Computed values

When a neutral Pb vacancy in a sheet of BaPbI (24-atom cell, from the pure elements) is calculated with DFT-PBEsol (remark: doubtful), the formation energy is 1.2 eV.
We ran DFT-r2SCAN on a neutral O monovacancy (VO) (site 2 of 2) in rhombohedral BiO₆ScZn₂ (R3) (40 atoms per supercell, pure elements as reference) and found that its formation energy is 2.6 eV.
We ran MACE-MPA-0 (machine-learned potential) on a neutral Al monovacancy (VAl) (site 1 of 2) in montebrasite (AlHLiO₅P) (36 atoms per supercell, pure elements as reference) and found that its formation energy is 12.5 eV.
We ran SOGGA11 on a neutral Ca monovacancy (VCa) (7-fold site) in monoclinic Al₄Ca₅ (C2/m) (36-atom host supercell, Al-rich regime) (remark: doubtful: it includes the strain energy of another functional's geometry) and found that its formation energy is 1.5 eV.
When a neutral Cd monovacancy (VCd) (site 3 of 3) in monoclinic ordered Cd₀.₇₅Zn₀.₂₅Se (Pm) (32 atoms per supercell, pure elements as reference) is calculated with vdW-DF3-opt1 (remark: doubtful: it includes the strain energy of another functional's geometry), the formation energy is 3.4 eV.
We ran r2SCAN+rVV10+SOC on neutral antisite Se on the Te sublattice (SeTe) in monoclinic Se₃Sn₃Te (P2₁/m) (28 atoms per supercell, pure elements as reference) (remark: doubtful: it includes the strain energy of another functional's geometry) and found that its formation energy is -0.3 eV.
When a neutral Sn monovacancy (VSn) in tetragonal MgPt₆Sn (P4/mmm) (32 atoms per supercell, pure elements as reference) is calculated with r2SCAN+SOC, the formation energy is 2.6 eV.
We ran DFT-PBEsol on the neutral S self-interstitial (Sᵢ) in monoclinic BaMgS₄Si (P2₁/m) (28 atoms per supercell, pure elements as reference) and found that its formation energy is 0.4 eV.
We ran SOGGA on a neutral Nb monovacancy (VNb) in orthorhombic La₃NbO₇ (Cmcm) (44 atoms per supercell, pure elements as reference) (remark: doubtful: it includes the strain energy of another functional's geometry) and found that its formation energy is 17.1 eV.
We ran MACE-MPA-0 (machine-learned potential) on a neutral Zn monovacancy (VZn) in tetragonal ordered Mg₀.₇₅Zn₀.₂₅Pt (I4/mmm) (32 atoms per supercell, pure elements as reference) and found that its formation energy is 1.9 eV.
When a neutral Zr monovacancy (VZr) in monoclinic ordered SrZr₀.₅Ti₀.₅O₃ (C2/m) (40 atoms per supercell, pure elements as reference) is calculated with DFT-HSE06 (remark: doubtful: it includes the strain energy of another functional's geometry), the formation energy is 17.5 eV.
We ran DFT-PBEsol on a neutral O vacancy (next to 2 Ti) in SrMg2Ti2O7 (Imm2) (24-atom cell, from the pure elements) and found that its formation energy is 6.0 eV.
When neutral B at an interstitial site (Bᵢ) in cubic Ag₅La (F4̄3m) (24-atom host supercell, La-rich regime) is calculated with WC (remark: doubtful: it includes the strain energy of another functional's geometry), the formation energy is 1.7 eV.
When a neutral Ni vacancy (site 4 of 4) in Fe2Ni9Zn (P4/mmm) (48-atom cell, from the pure elements) is calculated with DFT-r2SCAN, the formation energy is 1.7 eV.
We ran DFT-HSE06 on a neutral Al monovacancy (VAl) (3-fold site) in hexagonal Al₅Ba₄CaSn (P6̄m2) (33 atoms per supercell, pure elements as reference) (remark: doubtful: it includes the strain energy of another functional's geometry) and found that its formation energy is 1.1 eV.
When neutral antisite Ag on the Zn sublattice (AgZn) (next to 4 Ag and 8 Zn) in tetragonal Ag₄Zn₃ (I4/mmm) (35-atom host supercell, Zn-rich regime) is calculated with DFT-HSE06 (remark: doubtful: it includes the strain energy of another functional's geometry), the formation energy is 0.1 eV.
When neutral antisite Ag on the Sb sublattice (AgSb) (site 1 of 2) in trigonal silver antimony telluride (P3̄m1) (36 atoms per supercell, pure elements as reference) is calculated with r2SCAN+SOC (remark: doubtful: it includes the strain energy of another functional's geometry), the formation energy is -0.7 eV.
When a neutral Si monovacancy (VSi) (next to 3 Mo, 5 Si and 2 Zr) in orthorhombic MoSi₆Zr₂ (C222) (36 atoms per supercell, pure elements as reference) is calculated with DFT (LDA) (remark: doubtful: it includes the strain energy of another functional's geometry), the formation energy is 2.7 eV.
We ran MS-PBEl on neutral antisite Hf on the Al sublattice (HfAl) (site 2 of 4) in monoclinic Al₈HfSc₃ (Cm) (36 atoms per supercell, pure elements as reference) (remark: doubtful: it includes the strain energy of another functional's geometry) and found that its formation energy is 1.8 eV.
We ran DFT-HSE06 on a neutral Na monovacancy (VNa) in cubic H₆LuNaRu (F4̄3m) (36 atoms per supercell, pure elements as reference) (remark: doubtful: it includes the strain energy of another functional's geometry) and found that its formation energy is 4.0 eV.
When a neutral N monovacancy (VN) (site 4 of 5) in rhombohedral ordered Sc₀.₄Ga₀.₂Al₀.₄N (R3m) (40 atoms per supercell, pure elements as reference) is calculated with DFT-r2SCAN, the formation energy is 4.5 eV.
We ran DFT (LDA) on neutral antisite Sr on the Ba sublattice (SrBa) in cubic BaCoO₆SrW (F4̄3m) (40 atoms per supercell, pure elements as reference) (remark: not the ground state; doubtful: it includes the strain energy of another functional's geometry) and found that its formation energy is 0.2 eV.
We ran DFT (LDA) on a neutral In monovacancy (VIn) (next to 4 P) in trigonal ordered In₀.₂₅Al₀.₇₅P₀.₆₂₅As₀.₃₇₅ (P3m1) (64 atoms per supercell, pure elements as reference) (remark: doubtful: it includes the strain energy of another functional's geometry) and found that its formation energy is 3.9 eV.
We ran DFT-r2SCAN on a neutral Ge vacancy in Y8PtGe3Te4 (R-3m) (32-atom cell, from the pure elements) and found that its formation energy is 2.8 eV.
We ran DFT-HSE06 on a neutral Pt monovacancy (VPt) (site 4 of 5) in tetragonal MnPdPt₁₄ (P4/mmm) (32 atoms per supercell, pure elements as reference) (remark: doubtful: it includes the strain energy of another functional's geometry) and found that its formation energy is 1.5 eV.
We ran DFT-HSE06 on neutral antisite N on the P sublattice (NP) (site 2 of 2) in rhombohedral In₃N₂P (R3) (24 atoms per supercell, pure elements as reference) (remark: doubtful: it includes the strain energy of another functional's geometry) and found that its formation energy is 0.2 eV.
When a neutral O monovacancy (VO) in trigonal MnO₆RaTe (P312) (27 atoms per supercell, pure elements as reference) is calculated with DFT-r2SCAN, the formation energy is 3.2 eV.
When a neutral Fe monovacancy (VFe) in monoclinic CaFeO₅Sb (C2/c) (32 atoms per supercell, pure elements as reference) is calculated with DFT-PBEsol, the formation energy is 5.1 eV.
We ran DFT-HSE06 on a neutral O vacancy (5-fold site) in Fr2TlTaO4 (Imm2) (32-atom cell, from the pure elements) and found that its formation energy is 5.1 eV.
We ran DFT-HSE06 on a neutral Y vacancy in YGaSe2 (R-3m) (28-atom cell, from the pure elements) (remark: doubtful: it includes the strain energy of another functional's geometry) and found that its formation energy is 7.0 eV.
When a neutral Sr monovacancy (VSr) (8-fold site) in triclinic AlAsGeSr₂ (P1̄) (30 atoms per supercell, pure elements as reference) is calculated with MS1 (remark: doubtful: it includes the strain energy of another functional's geometry), the formation energy is 3.2 eV.
We ran PET-OMat-S (machine-learned potential) on a neutral Mg monovacancy (VMg) in hexagonal Mg₆Y₂Zr (P6/mmm) (27 atoms per supercell, pure elements as reference) and found that its formation energy is 1.3 eV.